{"formula": "tetragonal MgSc2Ir (110) surface", "sg": "P4/mmm, no. 123", "case": "17.6 Å film", "xc": "r2SCAN+SOC", "work function [eV]": 3.51}
{"formula": "ScHf2N3", "sg": "P-3m1", "case": "(10-10) surface, 11.0 Å film", "xc": "mBEEF", "work function [eV]": 4.24}
{"formula": "boron monoselenide (BSe)", "case": "neutral B_Se in a sheet, 36-atom cell", "xc": "LAK", "remark": "doubtful", "work function [eV]": 5.84}
{"formula": "cubic TaRhCoZn (110) surface", "sg": "F-43m, no. 216", "case": "8.5 Å film", "xc": "LDA", "work function [eV]": 4.64}
{"formula": "Ir3Co", "case": "(100) film, about 8 Å thick, with Rh for the outermost Co", "xc": "GGA-PBEsol", "work function [eV]": 5.54}
{"formula": "TiMoReS6", "sg": "Cm", "case": "sheet, 1 layer", "xc": "LDA", "work function [eV]": 5.71}
{"formula": "monoclinic Sr4Cu2Al3 (010) surface", "sg": "C2/m, no. 12", "case": "4.0 Å film", "xc": "GGA-PBEsol", "work function [eV]": 2.47}
{"formula": "tetragonal CaLaYAg (110) surface", "sg": "P4mm, no. 99", "case": "5.1 Å film", "xc": "optB88-vdW", "work function [eV]": 2.92}
{"formula": "orthorhombic PtSi2 (100) surface", "sg": "Pnnm, no. 58", "case": "11.3 Å film", "xc": "r2SCAN+SOC", "work function [eV]": 4.93}
{"formula": "tetragonal MgCo3Al2 (110) surface", "sg": "P4/mmm, no. 123", "case": "4.0 Å film", "xc": "PBEsol+SOC", "work function [eV]": 4.11}
{"formula": "tetragonal Ca5Ag4Zn (110) surface", "sg": "P4/mmm, no. 123", "case": "7.8 Å film", "xc": "GGA-PBEsol", "work function [eV]": 3.01}
{"formula": "tetragonal SrCuGaSi2 (100) surface", "sg": "I-4m2, no. 119", "case": "6.4 Å film", "xc": "r2SCAN+SOC", "work function [eV]": 3.88}
{"formula": "rhombohedral Hf4C3 (11-20) surface", "sg": "R-3m, no. 166", "case": "6.5 Å film", "xc": "r²SCAN", "work function [eV]": 3.17}
{"formula": "SrAgAl2Si", "sg": "Imm2", "case": "(010) surface, 10.9 Å film", "xc": "HSE", "work function [eV]": 3.61}
{"formula": "trigonal Sc2Ir3Zn (11-20) surface", "sg": "P-3m1, no. 164", "case": "13.3 Å film", "xc": "GGA-PBEsol", "work function [eV]": 4.44}
{"formula": "rhombohedral RuCo2Ni (11-20) surface", "sg": "R3m, no. 160", "case": "7.6 Å film", "xc": "GGA-PBEsol", "work function [eV]": 4.53}